Calculated properties

According to PW91, K2TaNbO6 (R3m) (+1.5% biaxial strain in the (0001) plane) has a CBM effective mass of 0.73 m0.
According to DFT-PBE, MgH4As2O8 (P-1) has a CBM effective mass of 0.55 m0.
According to PBE+D3(BJ), tetragonal K<sub>4</sub>SrSe<sub>2</sub>F<sub>2</sub> (P4/mmm, #123) has a CBM effective mass of 0.44 m0.
According to DFT-PBEsol, orthorhombic Ga<sub>4</sub>PAs<sub>3</sub> (Amm2, #38) has a CBM effective mass of 0.05 m0. Experiment gives GaP0.25As0.75 (alloy, F-43m) an electron mass of 0.15 m_e (5.7e+18 carriers per cm³, 300 K, n-type, reflectivity and Faraday rotation).
According to DFT-PBEsol, tetragonal PbO has a CBM effective mass of 0.31 m0.
According to DFT-PBEsol, monoclinic MgCd<sub>2</sub>Se<sub>3</sub> (P2<sub>1</sub>, #4) (under uniaxial strain of -1% in the [010] direction) (remark: doubtful: it relaxed to a cell whose proportions differ from the given one's by over 8%) has a CBM effective mass of 0.11 m0.
According to DFT-PBE, cubic KMgLaWO<sub>6</sub> (F-43m, #216) has a CBM effective mass of 1.20 m0.
At the DFT (LDA) level, trigonal Al<sub>6</sub>PAs<sub>2</sub>Sb<sub>3</sub> (P3m1, #156) (biaxial ε<sub>∥</sub> = +0.75%, (0001) plane) (remark: doubtful) shows a CBM effective mass of 0.23 m0.
At the DFT-PBE level, monoclinic LiFeS<sub>2</sub>O<sub>8</sub> (C2/m, #12) (remark: doubtful) shows a CBM effective mass of 3.30 m0.
At the rev-vdW-DF2 level, tetragonal LiPO<sub>2</sub> (P4mm, #99) shows a CBM effective mass of 0.55 m0.
According to DFT-PBEsol, LaHO2 (P21/m) (-1.5% biaxial strain in the (001) plane) has a CBM effective mass of 0.54 m0.
According to PBE+D3, monoclinic GaAl<sub>3</sub>N<sub>4</sub> (Cm, #8) (biaxial ε<sub>∥</sub> = -0.5%, (001) plane) has a CBM effective mass of 0.32 m0.
According to DFT-PBEsol, trigonal Ga<sub>2</sub>AlAs<sub>3</sub> (P3m1, #156) (biaxial ε<sub>∥</sub> = -2.25%, (0001) plane) has a CBM effective mass of 0.06 m0.
According to vdW-DF-cx, rhombohedral In<sub>4</sub>AlP<sub>5</sub> (R3m, #160) (under uniaxial strain of -1% in the [0001] direction) has a CBM effective mass of 0.09 m0.
At the DFT-PBE level, tetragonal K<sub>3</sub>Cd<sub>2</sub>Cl<sub>7</sub> (I4/mmm, #139) shows a CBM effective mass of 0.44 m0.
According to DFT-PBEsol, monoclinic Ge<sub>4</sub>SeS<sub>3</sub> (Pm, #6) has a CBM effective mass of 0.25 m0.
According to DFT-PBEsol, trigonal Al<sub>3</sub>PAsSb (P3m1, #156) has a CBM effective mass of 0.33 m0.
According to mBJ, rhombohedral Li<sub>2</sub>HfWS<sub>6</sub> (R3, #146) (remark: doubtful) has a CBM effective mass of 1.34 m0.
At the SCAN level, SnCdO2 (P4mm) (on the lattice of SnZnO2) shows a CBM effective mass of 0.35 m0.
According to DFT (LDA), tetragonal WMoO<sub>6</sub> (P42<sub>1</sub>2, #90) (remark: doubtful) has a CBM effective mass of 0.20 m0.
According to SCAN, hexagonal Mo<sub>2</sub>SSe<sub>3</sub> (P-6m2, #187) has a CBM effective mass of 0.66 m0.
According to DFT-PBE, LuYAl2O6 (#155) (at 1.5 GPa) has a CBM effective mass of 1.32 m0.
At the DFT-PBEsol level, trigonal Hf<sub>2</sub>ZrO<sub>6</sub> (P-3m1, #164) shows a CBM effective mass of 0.93 m0.
According to DFT (r2SCAN), cubic MoF<sub>6</sub> (remark: doubtful) has a CBM effective mass of 7.96 m0.
At the PBE+D3(BJ) level, Cs2RbInF6 (#225) (-3% uniaxial strain along [111]) shows a CBM effective mass of 0.51 m0.
At the DFT-PBEsol level, Mg2CdZnS4 (P3m1) shows a CBM effective mass of 0.20 m0.
At the DFT (r2SCAN) level, CsSbP2O8 (P-3) shows a CBM effective mass of 1.05 m0.
At the DFT (r2SCAN) level, monoclinic H<sub>4</sub>MnO<sub>2</sub>BrCl (Cm, #8) (under uniaxial strain of +0.5% in the [010] direction) (remark: doubtful) shows a CBM effective mass of 2.39 m0.
According to vdW-DF-cx, BaSrTi2O6 (Pm) (-0.8% biaxial strain in the (100) plane) has a CBM effective mass of 0.58 m0.
At the PBE+D3 level, tetragonal Cs<sub>2</sub>Pb<sub>2</sub>Cl<sub>3</sub>Br<sub>3</sub> (P-4m2, #115) (pressure: 1 GPa) shows a CBM effective mass of 0.20 m0.
According to DFT (LDA), orthorhombic Ga<sub>3</sub>PAs<sub>2</sub> (Pmm2, #25) has a CBM effective mass of 0.05 m0.
At the PBE+D3 level, tetragonal K<sub>2</sub>SrH<sub>2</sub>Br<sub>2</sub> (P4/mmm, #123) shows a CBM effective mass of 0.72 m0.